| compound | space group | functional | remark | highest optical phonon frequency at Γ [1/cm] |
|---|---|---|---|---|
| BaCd$_2$CTe | P3m1, No. 156 | GGA-PBE | without LO-TO splitting | 389 |
| HfTi2N3 | P-3m1 | PET-OMat-S (machine-learned potential) | without LO-TO splitting | 542 |
| NiAl5 | P2/m | EAM (force field) | without LO-TO splitting | 391 |
| ScVGe$_4$ | F222, No. 22 | MACE-MPA-0 (machine-learned potential) | without LO-TO splitting | 298 |
| MgCd$_2$ZnS$_4$ | Cm, No. 8 | GGA-PBEsol | without LO-TO splitting | 349 |
| Li$_4$BaN$_2$ | I4$_1$/amd, No. 141 | GGA-PBEsol | without LO-TO splitting | 685 |
| HfTiSi$_4$ | Amm2, No. 38 | PET-OMAD-S (machine-learned potential) | without LO-TO splitting | 446 |
| Ag$_2$Al$_5$ | R$\bar{3}$m, No. 166 | EAM (force field) | without LO-TO splitting | 296 |
| CdInAlO$_4$ | R3m, No. 160 | MACE-MPA-0 (machine-learned potential) | without LO-TO splitting | 635 |
| Cu$_2$InGaO$_4$ | P$\bar{3}$m1, No. 164 | GGA-PBEsol | without LO-TO splitting | 731 |
| ZrTiGe2Si2 | C2 | PET-MAD-S 1.6 (machine-learned potential) | without LO-TO splitting | 354 |
| CdZn$_3$S$_2$Se$_2$ | P3m1, No. 156 | Stillinger-Weber (force field) | without LO-TO splitting | 449 |
| Ga2AlBi3 | I-4m2 | GGA-PBEsol | without LO-TO splitting | 292 |
| CsKMnH$_6$ | F$\bar{4}$3m, No. 216 | GGA-PBEsol | without LO-TO splitting | 1698 |
| BVS4 | I-4 | GGA-PBEsol | without LO-TO splitting | 578 |
| InGa3Se4 | P21/m | PET-OMAD-S+D3(BJ) (machine-learned potential) | without LO-TO splitting | 295 |
| PtNiCuAl2 | P3m1 | SevenNet-0 (machine-learned potential) | without LO-TO splitting | 330 |
| SnGeSiN4 | P21/m | r²SCAN+D3(BJ) | without LO-TO splitting | 993 |
| Cu$_2$CdSnO$_4$ | C2/m, No. 12 | GGA-PBEsol | without LO-TO splitting | 655 |
| TiSiC$_2$ | P6$_3$mc, No. 186 | SevenNet-0 (machine-learned potential) | without LO-TO splitting | 742 |
| TaW2Mo2 | Fmm2 | EAM (force field) | without LO-TO splitting | 260 |
| PtNiGeSi | P2$_1$/m, No. 11 | MACE-MPA-0 (machine-learned potential) | without LO-TO splitting | 327 |
| LuYOsAg | F-43m | PET-MAD-S 1.6 (machine-learned potential) | without LO-TO splitting | 167 |
| Ru2GeSi | P21 | PET-OMAD-S (machine-learned potential) | without LO-TO splitting | 418 |